{"formula": "Zr2Ti3VO2", "sg": "Imm2, No. 44", "case": "-3.6% uniaxial strain along [010]", "xc": "PET-MAD-S 1.6 (machine-learned potential)", "volume per atom [Å³ per atom]": 14.2}
{"formula": "ScGaAlN3", "sg": "I4mm, No. 107", "xc": "r²SCAN", "volume per atom [Å³ per atom]": 9.8}
{"formula": "ZnCd5Se6", "sg": "C2", "xc": "PET-OMat-S (machine-learned potential)", "volume per atom [Å³ per atom]": 25.6}
{"formula": "La4SeS3Cl4", "sg": "Pm, No. 6", "xc": "HISS+SOC", "volume per atom [Å³ per atom]": 24.1}
{"formula": "Ru2PtIn", "sg": "I4/mmm", "xc": "LDA", "volume per atom [Å³ per atom]": 14.8}
{"formula": "LiIrTe2", "sg": "P-3m1", "xc": "r²SCAN", "volume per atom [Å³ per atom]": 22.0}
{"formula": "V8Rh", "sg": "I4/mmm, No. 139", "case": "+1.2% uniaxial strain along [001]", "xc": "GGA-PBEsol", "volume per atom [Å³ per atom]": 13.0}
{"formula": "C2HgN2Te2", "sg": "P21/c, No. 14", "xc": "BEEF-vdW", "volume per atom [Å³ per atom]": 30.1}